DFT results

Calculations on a neutral C vacancy (site 3 of 4) in Ti3Ta3C4N2 (P4mm) (48-atom cell, from the pure elements) with LDA (remark: doubtful: it includes the strain energy of another functional's geometry) yield a formation energy of 1.1 eV.
With LDA, we obtain for a neutral missing oxygen atom (V_{O}) (site 3 of 3) in orthorhombic Sn₃ZrO₈ (Immm) (24 atoms per supercell, pure elements as reference) a formation energy of 4.6 eV.
When C (graphite, P63/mmc) is measured, the vacancy formation energy is 7 eV (experimental estimate). With AIREBO (force field), we obtain for a neutral vacancy (V_{C}) in tetragonal carbon (I4₁/amd) ((001) biaxial strain ε = -1%, 32-atom cell, relative to the pure elements) a formation energy of 7.1 eV.
With MACE-MPA-0 (machine-learned potential), we obtain for a neutral Ga vacancy (6-fold site) in GaAlO3 (Cm) (30-atom cell, from the pure elements) a formation energy of 9.5 eV.
Calculations on a neutral Pd vacancy in PtPdSi2 (P21/m) (32-atom cell, from the pure elements) with PET-OMAD-S (machine-learned potential) yield a formation energy of 1.9 eV.
Calculations on neutral copper in an interstitial position (Cuᵢ) in cubic niobium iron antimonide (F-43m) (24 atoms per supercell, pure elements as reference) with SevenNet-l3i5 (machine-learned potential) yield a formation energy of 1.3 eV.
With PET-OMat-S (machine-learned potential), we obtain for neutral antisite palladium on the cobalt sublattice (Pd_{Co}) in monoclinic PdCoTe₄ (P2/m) (24-atom supercell at -1.6% equibiaxial strain in (001) ({10-10} in the parent's Miller-Bravais indices), pure elements as reservoirs) a formation energy of -0.3 eV.
Calculations on a neutral missing yttrium atom (V_{Y}) (next to 6 Te) in rhombohedral YTeF (R-3m) (24 atoms per supercell, pure elements as reference) with PBEsol (remark: doubtful) yield a formation energy of 5.3 eV.
Calculations on the neutral sulfur self-interstitial (Sᵢ) in trigonal Ga₂In₂S₃Se (P3m1) (32 atoms per supercell, pure elements as reference) with SevenNet-l3i5+D3(BJ) (machine-learned potential) yield a formation energy of 0.8 eV.
With PBE, we obtain for neutral antisite zirconium on the niobium sublattice (Zr_{Nb}) in rhombohedral NbZr₃C₄ (R-3m) (32 atoms per supercell, pure elements as reference) a formation energy of -0.6 eV.
Calculations on neutral antisite arsenic on the aluminum sublattice (As_{Al}) in wurtzite aluminium arsenide (P6₃mc) (36-atom cell, Al-rich growth conditions) with r²SCAN (remark: doubtful: it includes the strain energy of another functional's geometry) yield a formation energy of 4.0 eV.
Calculations on a neutral Se vacancy (site 7 of 7) in a sheet of Sn4SSe7 (36-atom cell, from the pure elements) with PBE (remark: doubtful) yield a formation energy of 1.1 eV.
Calculations on a neutral missing silicon atom (V_{Si}) (next to 4 Ni) in orthorhombic Ni₃CoSi₈ (Cmmm) (24 atoms per supercell, pure elements as reference) with MACE-MPA-0 (machine-learned potential) yield a formation energy of 1.0 eV.
Calculations on a neutral missing cesium atom (V_{Cs}) in alpha-cesium hydrogen fluoride (32 atoms per supercell, pure elements as reference) with MACE-MPA-0 (machine-learned potential) yield a formation energy of 4.3 eV.
With vdW-DF-C09, we obtain for a neutral missing tungsten atom (V_{W}) in hexagonal MoWO₂S₂ (P-6m2) (24 atoms per supercell, pure elements as reference) (remark: doubtful: it includes the strain energy of another functional's geometry) a formation energy of 5.7 eV.
Calculations on a neutral Zn vacancy in ZnSnN2 (R3m) (28-atom cell, from the pure elements) with LDA (remark: doubtful: it includes the strain energy of another functional's geometry) yield a formation energy of 4.9 eV.
Calculations on a neutral missing iodine atom (V_{I}) in rhombohedral HgCdAsI (R3m) (28 atoms per supercell, pure elements as reference) with PBE yield a formation energy of 2.0 eV.
With rev-vdW-DF2, we obtain for a neutral missing sulfur atom (V_{S}) in trigonal MoNbSSe₃ (P3m1) (24 atoms per supercell, pure elements as reference) a formation energy of 3.0 eV.
With PBEsol, we obtain for a neutral Hg vacancy (site 1 of 2) in Mg2Hg2ZnTe5 (Cm) (30-atom cell, from the pure elements) a formation energy of 2.0 eV.
With r²SCAN, we obtain for a neutral missing nitrogen atom (V_{N}) (site 8 of 8) in monoclinic GeSi₅N₈ (Pm) (28 atoms per supercell, pure elements as reference) (remark: doubtful) a formation energy of 6.2 eV.
Calculations on neutral antisite selenium on the gallium sublattice (Se_{Ga}) (next to 1 Al, 2 S and 1 Se) in a sheet of Ga₅AlSe₃S₃ (36 atoms per supercell, pure elements as reference) with LDA (remark: doubtful: it includes the strain energy of another functional's geometry) yield a formation energy of 2.1 eV.
With PBE, we obtain for a neutral O vacancy (3-fold site) in MgGeTi2O6 (R3) (40-atom cell, from the pure elements) a formation energy of 5.0 eV.
With MACE-MPA-0+D3(BJ) (machine-learned potential), we obtain for a neutral missing oxygen atom (V_{O}) in ferroelectric lithium metatantalate (40 atoms per supercell, pure elements as reference) a formation energy of 6.6 eV.
Calculations on a neutral missing germanium atom (V_{Ge}) (site 5 of 5) in triclinic Ge₅Si₇ (P1) (24-atom cell, Ge-rich growth conditions) with AM05 (remark: doubtful: it includes the strain energy of another functional's geometry) yield a formation energy of 3.1 eV.